The complex formed by a strontium substitutional on zirconium and a fluorine substitutional on oxygen (Sr$_\text{Zr}$–F$_\text{O}$) in m-ZrO$_{2}$ (charge -1, on the O site with 3 Zr at 2.05 to 2.16 Å, atom: Sr with 6 O at 2.28 to 2.45 Å and 1 F at 2.31 Å, part of the defect) was studied in HSE06 ΔSCF on r2SCAN geometries (remark: such values missed their lab check, which had only other elements), where its core-level Sr 3d binding-energy shift (relative to Sr on Zr's site at charge -2) equals 0.48 eV.
The complex formed by an yttrium substitutional on lanthanum and a strontium substitutional on lanthanum (Y$_\text{La}$–Sr$_\text{La}$) in A-La$_{2}$O$_{3}$ (charge -1, atom: Sr with 7 O at 2.44 to 2.90 Å, part of the defect) was studied in r2SCAN ΔSCF (remark: such values missed their lab check, which had only other elements), where its core-level Sr 3d binding-energy shift (relative to Sr on La's site at charge -1) equals 0.04 eV, its initial-state part of the Sr 3d shift (relative to Sr on La's site at charge -1) equals 0.04 eV and its final-state (screening) part of the Sr 3d shift (relative to Sr on La's site at charge -1) equals 0.00 eV.
Within r2SCAN ΔSCF, S on O's site next to Sr on Hf's site in monoclinic HfO2 in P21/c (charge -2, on the O site with 3 Hf at 2.04 to 2.14 Å, atom: Sr with 6 O at 2.28 to 2.51 Å and 1 S at 2.77 Å, part of the defect) (remark: such values missed their lab check, which had only other elements) is found to have a core-level Sr 3d binding-energy shift (relative to Sr on Hf's site at charge -2) of 0.18 eV, an initial-state part of the Sr 3d shift (relative to Sr on Hf's site at charge -2) of 0.26 eV and a final-state (screening) part of the Sr 3d shift (relative to Sr on Hf's site at charge -2) of -0.08 eV.